DFT results

crystal  space group  theory  E_form [eV atom⁻¹]
Cu2Fe2PAs  P4mm  PET-OMat-S (machine-learned potential)  0.0